First-principles data

r2SCAN run on In2Ga3Al3N8 in R3m, no. 160, cadmium-on-aluminum substitution (CdAl) (site 1 of 3), 11.1% Cd-doped finished: lattice constant a = 3.038 Å, lattice constant c = 59.86 Å, mean distance from the doped site to its 6 nearest neighbours = 2.265 Å, change in volume per atom = 2.238 %
SCAN run on CsAgSiAs2 in C2/m, no. 12, neutral silver vacancy (VAg), 30-atom supercell, elemental reference states (remark: doubtful: it includes the strain energy of another functional's geometry) finished: formation energy = 0.88 eV
PBEsol run on Zn2TeSe in Pmc2_1, no. 26 finished: volume = 25.1 Å³ per atom
r²SCAN+rVV10 run on CdI2-type CoBr2, 2D slab, 2L finished: net magnetic moment = 1.00 μB per atom
r²SCAN+rVV10 run on AlCl3 in R-3, no. 148, 2D slab, 3L finished: mean electron effective mass = 1.30 electron masses
PBEsol run on SrMgAg, (100) film, about 9 Å thick (on the ordered crystal's own axes), with Cd for the outermost Ag finished: density of states within about 0.2 eV of the Fermi level = 0.798 states/eV per atom
rVV10 run on Ca2CdI6 in P-31m, no. 162, neutral iodine vacancy (VI), 27-atom supercell, elemental reference states finished: formation energy = 3.19 eV
r²SCAN+rVV10 run on Sn3Ge5Se5Te3 in Cm, no. 8, neutral selenium vacancy (VSe) (site 4 of 4), 32-atom supercell, elemental reference states finished: formation energy = 2.45 eV
HISS run on FeIr3 in Pm-3m, no. 221, molybdenum-on-iron substitution (MoFe), 25% Mo-doped finished: density of states within about 0.4 eV of the Fermi level = 0.452 states/eV per atom, spin polarisation near the Fermi level = 10.35 %, net spin moment of the cell = 13.07 μB, largest spin moment on one atom = 3.771 μB
r2SCAN run on CsNaHgF6 in P312, no. 149 (remark: doubtful: it includes the strain energy of another functional's geometry) finished: formation energy = -1.88 eV per atom
PBEsol run on CrAg3S4 in I-42m, As substituting for S, 1 in 16 finished: density of states within about 0.4 eV of the Fermi level = 0.385 states/eV per atom, spin polarisation near the Fermi level = 48.46 %, net spin moment of the cell = 3.207 μB, largest spin moment on one atom = 1.183 μB
r2SCAN run on Y2HfO5 in Cmcm, (001) surface, 10.8 Å film finished: ionization potential = 4.70 eV
r²SCAN+SOC run on YRh3B2 in P6/mmm, no. 191, nitrogen-on-boron substitution (NB), 1 out of 12 finished: density of states within about 0.4 eV of the Fermi level = 0.356 states/eV per atom
PBEsol run on Ba2Sr2Ca3 in P-1, no. 2, (001) face, slab thickness = 17.4 Å finished: density of states within about 0.2 eV of the Fermi level = 1.400 states/eV per atom
HSEsol run on TiMo6 in Fmmm finished: computed band gap = 0.00 eV
HISS run on GaAlPSb in Cm, no. 8, (010) face, slab thickness = 6.1 Å finished: electron affinity = 4.34 eV